Simulation summary

orthorhombic Mo2WTa (Immm, No. 71)
functional: r2SCAN meta-GGA
average QTAIM atomic volume of Ta: 14.7 Å³
average QTAIM atomic volume of W: 17.9 Å³
average QTAIM atomic volume of Mo: 16.1 Å³

Ta2PtTe6 (C2/m)
functional: r2SCAN+rVV10
elastic stiffness constant C46: 11.7 GPa